r2SCAN meta-GGA gives O substituting for B in Pt3B (P6322) (1 in 6) an a-axis lattice constant of 5.326 angstrom, a unit-cell edge length c of 4.865 angstrom, an average of the 6 shortest interatomic distances from the doping site of 2.350 angstrom and a relative variation of the volume per atom of 1.723 %.
r2SCAN meta-GGA predicts that hexagonal Sr3IrN3 (P63/m, No. 176) has an a-axis lattice constant of 7.685 angstrom and a unit-cell edge length c of 5.296 angstrom.
r2SCAN meta-GGA predicts that Ir5Co4 (I4/mmm) (remark: not the ground state) has an a-axis lattice constant of 7.848 angstrom, a unit-cell edge length c of 3.780 angstrom, a ρ_calc of 17.07 g/cm³, a mean nearest-neighbor separation of 2.550 angstrom and a shortest interatomic distance of 2.471 angstrom.
GGA-PBEsol predicts that O substituting for F in rutile MgF2 (P42/mnm) (under -1% of biaxial strain in the (001) plane, 1 in 16) has an a-axis lattice constant of 4.579 angstrom, a unit-cell edge length c of 3.086 angstrom, an average of the 3 shortest interatomic distances from the doping site of 2.018 angstrom and a relative variation of the volume per atom of 0.341 %.